DFT results

## LiAgSnSb2 (P-4m2)
r2SCAN meta-GGA results
density of states within about 0.4 eV of the Fermi level: 0.167 states/eV per atom

## Cu3Sn (P63/mmc), neutral Cu-on-Sn antisite, 24-atom cell
DFT-LDA results
density of states within about 0.4 eV of the Fermi level: 0.289 states/eV per atom

## Cr2Ta (P6_3/mmc, hexagonal)
r2SCAN meta-GGA results
density of states within about 0.4 eV of the Fermi level: 0.843 states/eV per atom

## WTaN2 (Pmm2, orthorhombic)
PW91 results
density of states within about 0.4 eV of the Fermi level: 0.378 states/eV per atom